At the HSE06 ΔSCF on r²SCAN geometries level, the O atom (of those within 4 Å) whose 1s level changes most at interstitial H (charge -1) in a-Ga-Zn-O (cation ratio Ga:Zn = 1:2) (remark: not checked against measurements; a learned potential made the glass; some sites include a lasting rearrangement of the glass; most sites probably have a lower form) shows an O 1s binding energy shift scatter (1σ, 29 sites) of 0.45 eV.
According to r²SCAN ΔSCF, a hydroxyl's O at interstitial H (charge -1; with two electrons trapped on metals) in reduced-density amorphous InGaZnO4 (ρ = 4.75 g cm⁻³) (remark: a learned potential made the glass; some sites may ionize in a larger cell; some sites aren't minima in HSE06; some sites include a lasting rearrangement of the glass; most sites are probably less stable than at charge +1) has an O 1s binding energy shift scatter (1σ, 34 sites) of 0.50 eV.
At the HSE06 ΔSCF on r²SCAN geometries level, a hydroxyl's O at interstitial H (charge -1; with two electrons trapped on metals) in amorphous In-Ga-Zn-O (In:Ga:Zn = 1:1:2) (remark: a learned potential made the glass; most sites may ionize in a larger cell; some sites aren't minima in HSE06; most sites include a lasting rearrangement of the glass; most sites are probably less stable than at charge +1) shows an O 1s binding energy shift scatter (1σ, 33 sites) of 0.45 eV.
According to LAK ΔSCF on r²SCAN geometries, the O atom (of those within 4 Å) whose 1s level changes most at an O vacancy (charge +2) in amorphous In-Ga-Zn-O (In:Ga:Zn = 2:1:2) (remark: not checked against measurements; a learned potential made the glass; some sites include a lasting rearrangement of the glass) has an O 1s binding energy shift scatter (1σ, 31 sites) of 0.47 eV.
At the HSE06 ΔSCF on r²SCAN geometries level, the O atom (of those within 4 Å) whose 1s level changes most at an O vacancy holding one H (charge -1; with two electrons trapped on metals) in amorphous In-Ga-Zn-O (In:Ga:Zn = 4:2:3) (remark: not checked against measurements; a learned potential made the glass; most sites may ionize in a larger cell; some sites include a lasting rearrangement of the glass; most sites are probably less stable than at charge +1) shows an O 1s binding energy shift scatter (1σ, 23 sites) of 0.55 eV.
According to r²SCAN ΔSCF, the O atom (of those within 4 Å) whose 1s level changes most at an O vacancy holding one H (charge -1; with two electrons trapped on metals) in amorphous In-Ga-Zn-O (In:Ga:Zn = 2:3:1) (remark: not checked against measurements; a learned potential made the glass; some sites may ionize in a larger cell; some sites aren't minima in HSE06; some sites include a lasting rearrangement of the glass; most sites are probably less stable than at charge +1) has an O 1s binding energy shift scatter (1σ, 30 sites) of 0.51 eV.
According to HSE06 ΔSCF on r²SCAN geometries, the O atom (of those within 4 Å) whose 1s level changes most at an O vacancy holding one H (charge -1; with two electrons trapped on metals) in amorphous In-Ga-Zn-O (In:Ga:Zn = 1:4:1) (remark: not checked against measurements; a learned potential made the glass; some sites may ionize in a larger cell; some sites include a lasting rearrangement of the glass; most sites are probably less stable than at charge +1) has an O 1s binding energy shift scatter (1σ, 26 sites) of 0.53 eV.
At the HSE06 ΔSCF on r²SCAN geometries level, the O atom (of those within 4 Å) whose 1s level changes most at an O vacancy (charge +2) in amorphous In-Ga-Zn oxide (In:Ga:Zn = 1:2:1) (remark: not checked against measurements; a learned potential made the glass; some sites aren't minima in HSE06; some sites include a lasting rearrangement of the glass) shows an O 1s binding energy shift scatter (1σ, 34 sites) of 0.45 eV.
At the HSE06 ΔSCF on r²SCAN geometries level, a hydroxyl's O at interstitial H (charge +1) in amorphous In-Ga-Zn-O (In:Ga:Zn = 3:1:2) (remark: a learned potential made the glass; some sites aren't minima in HSE06; some sites include a lasting rearrangement of the glass) shows an O 1s binding energy shift scatter (1σ, 29 sites) of 0.38 eV.
At the HSE06 ΔSCF on r²SCAN geometries level, the O atom (of those within 4 Å) whose 1s level changes most at interstitial H (charge -1) in amorphous In-Ga oxide (In:Ga = 1:2) (remark: not checked against measurements; a learned potential made the glass; some sites include a lasting rearrangement of the glass; most sites probably have a lower form) shows an O 1s binding energy shift scatter (1σ, 32 sites) of 0.53 eV.
At the LAK ΔSCF on r²SCAN geometries level, a hydroxyl's O at an O vacancy holding two H (charge +2) in amorphous In-Ga-Zn oxide (In:Ga:Zn = 4:1:1) (remark: a learned potential made the glass; some sites aren't minima in HSE06; some sites include a lasting rearrangement of the glass) shows an O 1s binding energy shift scatter (1σ, 7 sites) of 0.34 eV.